First-principles data

With DFT-r2SCAN, we obtain for a (110)-oriented intermetallic Ti4MoIr5 surface in P4/mmm (4.0 Å film) a ⟨dNN⟩ of 2.574 Å, a separation of the film's two opposite outermost atomic planes of 2.319 Å and a minimum distance between any two atoms of 2.448 Å.